First-principles data

## tetragonal SrHfO3 (I4/mcm), +1.5% biaxial strain in the (001) plane
PET-OMat-S (machine-learned potential) results
elastic strain energy: 5.647 meV/atom
average in-plane stress (tensile positive): 4.259 GPa

## Fe2CoNiB4 (Pm, No. 6), -2% isotropic strain within the (001) plane
PET-OMat-S (machine-learned potential) results
elastic strain energy: 8.296 meV/atom
average in-plane stress (tensile positive): -8.548 GPa

## TaAl (P4/mmm), +2% uniaxial strain along [001]
rSCAN results
elastic strain energy: 3.817 meV/atom
axial stress under uniaxial loading (tensile positive): 3.865 GPa

## Y3Si6N11 (P4bm), +1% biaxial strain in the (001) plane, other dimensions held
GGA-PBEsol results
elastic strain energy: 2.687 meV/atom
average in-plane stress (tensile positive): 3.761 GPa

## NaW7 (P-4m2, No. 115), -1.5% isotropic strain within the (110) plane
PET-OMAD-S (machine-learned potential) results
elastic strain energy: 7.817 meV/atom
average in-plane stress (tensile positive): -5.321 GPa

## Ga4TeSe3 (P3m1, No. 156), +0.75% shear deformation between [1-100] and [0001]
PET-OMat-S+D3(BJ) (machine-learned potential) results
elastic strain energy: 0.038 meV/atom
shear stress: 0.065 GPa

## BiPF10 (P-1, No. 2), +3% (010) biaxial strain, out-of-plane dimension fixed
PBE+D3(BJ) results
elastic strain energy: 1.823 meV/atom
average in-plane stress (tensile positive): 0.714 GPa

## WMoIrCoCu4 (Amm2), +0.5% biaxial strain in the (001) plane
PET-OMat-S (machine-learned potential) results
elastic strain energy: 0.603 meV/atom
average in-plane stress (tensile positive): 1.369 GPa

## Ta10Ge3Si3 (Fmm2, No. 42), +2% strain applied along the [001] axis
PET-OMat-S (machine-learned potential) results
elastic strain energy: 6.152 meV/atom
axial stress under uniaxial loading (tensile positive): 5.950 GPa

## WMoS2Se2 (Cm, No. 8), +1.5% (100) biaxial strain, out-of-plane dimension fixed
PET-OMAD-S+D3(BJ) (machine-learned potential) results
elastic strain energy: 6.984 meV/atom
average in-plane stress (tensile positive): 4.115 GPa

## eta-AuSn4 (Ccce, No. 68), +1.5% (010) biaxial strain, out-of-plane dimension fixed
PET-MAD-S 1.6 (machine-learned potential) results
elastic strain energy: 4.329 meV/atom
average in-plane stress (tensile positive): 1.743 GPa

## SrCaO2 (R-3m, No. 166), +1.2% strain applied along the [0001] axis
MACE-MPA-0 (machine-learned potential) results
elastic strain energy: 1.134 meV/atom
axial stress under uniaxial loading (tensile positive): 1.925 GPa

## R-phase bismuth ferrite, -3% strain applied along the [1-100] axis
CHGNet 0.3.0 (machine-learned potential) results
elastic strain energy: 4.014 meV/atom
axial stress under uniaxial loading (tensile positive): -3.280 GPa

## GeSi2O6 (C222), +1.6% biaxial strain in the (010) plane, other dimensions held
rigid-ion Morse (force field) results
elastic strain energy: 6.776 meV/atom
average in-plane stress (tensile positive): 4.430 GPa

## In3AlP2As2 (R3m, No. 160), -1.5% strain applied along the [1-100] axis
GGA-PBE results
elastic strain energy: 1.582 meV/atom
axial stress under uniaxial loading (tensile positive): -1.256 GPa

## Ba2Ti2Co2As4O (I4/mmm), +2.4% biaxial strain in the (001) plane
CHGNet 0.3.0 (machine-learned potential) results
elastic strain energy: 4.963 meV/atom
average in-plane stress (tensile positive): 1.619 GPa

## Cu2AlGaO4 (Imm2, No. 44), -1% isotropic strain within the (001) plane
PET-OMat-S (machine-learned potential) results
elastic strain energy: 2.687 meV/atom
average in-plane stress (tensile positive): -4.108 GPa

## CsCrP2Se7 (C2, No. 5), +0.5% strain applied along the [100] axis
MACE-MPA-0 (machine-learned potential) results
elastic strain energy: 0.088 meV/atom
axial stress under uniaxial loading (tensile positive): 0.179 GPa

## HfTiGe2 (Pmma, No. 51), -0.75% isotropic strain within the (001) plane
MACE-MPA-0 (machine-learned potential) results
remark: doubtful
elastic strain energy: 1.835 meV/atom
average in-plane stress (tensile positive): -2.280 GPa

## GaSe (gallium selenide), nanosheet, -1.2% in-plane biaxial strain
MACE-MPA-0+D3(BJ) (machine-learned potential) results
elastic strain energy: 2.789 meV/atom
average in-plane stress (tensile positive): -1.260 N/m

## Si4GeSn3 (P2, No. 3), under uniaxial strain of +3% in the [010] direction, other dimensions fixed
PET-MAD-S 1.6 (machine-learned potential) results
elastic strain energy: 6.774 meV/atom
axial stress under uniaxial loading (tensile positive): 2.783 GPa

## W2MoSi6 (C222, No. 21), -2% isotropic strain within the (010) plane
GGA-PBEsol results
elastic strain energy: 18.49 meV/atom
average in-plane stress (tensile positive): -11.36 GPa

## GaSc3O6 (R3), +1% biaxial strain in the (0001) plane
optB88-vdW results
elastic strain energy: 2.750 meV/atom
average in-plane stress (tensile positive): 3.615 GPa

## Sr3ZrSn2O9 (Cmmm, No. 65), -2% isotropic strain within the (010) plane
PET-OMAD-S (machine-learned potential) results
elastic strain energy: 10.59 meV/atom
average in-plane stress (tensile positive): -6.447 GPa